| Crystal | Case | Functional | Remark | Peak total electron-impact ionization cross section [Å²] | Electron energy at the peak of the ionization cross section [eV] |
|---|---|---|---|---|---|
| gaseous FeCp(CO) | name: carbonyl(cyclopentadienyl)iron | binary-encounter-Bethe (BEB) theory on Hartree-Fock orbitals with an ωB97M-V threshold | not checked against measurements; Hartree-Fock's electronic state may differ from DFT's | 15.8 | 82 |
| gaseous ZnMePh | name: methyl(phenyl)zinc | binary-encounter-Bethe (BEB) theory on Hartree-Fock orbitals with an ωB97M-V threshold | not checked against measurements | 18.4 | 74 |
| gaseous ZnMe(NHtBu) | name: (tert-butylamido)(methyl)zinc | binary-encounter-Bethe (BEB) theory on Hartree-Fock orbitals with an ωB97M-V threshold | not checked against measurements | 18.8 | 78 |
| gaseous SnH3(SiH3) | name: trihydrido(silyl)tin | binary-encounter-Bethe (BEB) theory on Hartree-Fock orbitals with an ωB97M-V threshold | not checked against measurements | 9.73 | 56 |